formula; system; theory; remark; out-of-plane polarisation at the film centre normalised to the bulk value [%]
short-circuited Mo(111)/wurtzite AlN(0001)/Mo(111) capacitor; sharp-interface monodomain model, 8 cation planes, Mo (bcc, Im-3m) strained to the film's in-plane cell; r2SCAN+rVV10; "not checked against measurements; an electrode reconstructed"; 100
shorted metal-ferroelectric-metal structure of Pca2_1 Hf0.5Zr0.5O2(001) with W(110) as top and bottom electrodes; 8 cation planes thick, ordered alloy, bcc W strained to fit the film, abrupt single-domain model, polarization counted from cubic fluorite, with 1 O added for each outermost cation at its top interface, polarized toward the top interface; r2SCAN+rVV10; not checked against measurements; 97
a shorted capacitor of wurtzite Al0.67Sc0.33N (0001) between Ti-ended TiN(111) electrodes; 6 cation planes thick, ordered alloy with zigzag chains of the rarer cation, rock-salt TiN strained to fit the film, abrupt single-domain model; r2SCAN+rVV10; "not checked against measurements; the electrode is strained by up to 5.6%; the film is so thin that its interfaces distort its middle"; 106
a shorted capacitor of wurtzite Al0.86Sc0.14N (0001) between Cu(111) electrodes; 8 cation planes thick, ordered alloy with zigzag chains of the rarer cation, fcc Cu strained to fit the film, abrupt single-domain model; r2SCAN+rVV10; not checked against measurements; 99
shorted metal-ferroelectric-metal structure of Pca2_1 Hf0.5Zr0.5O2(111) with Ru(0001) as top and bottom electrodes; 6 cation planes thick, ordered alloy, hcp Ru strained to fit the film, abrupt single-domain model, polarization counted from cubic fluorite, with Si in place of all the outermost cations at its top interface, polarized toward the top interface; r2SCAN+rVV10; "not checked against measurements; the film became distorted at an interface"; 120
a shorted capacitor of polar (Pca21) Hf0.5Zr0.5O2 (001) between Mo(110) electrodes; 8 cation planes thick, ordered alloy, bcc Mo strained to fit the film, abrupt single-domain model, polarization counted from cubic fluorite, with 1/2 N added for each outermost cation at its top interface, polarized away from the top interface; r2SCAN+rVV10; not checked against measurements; 101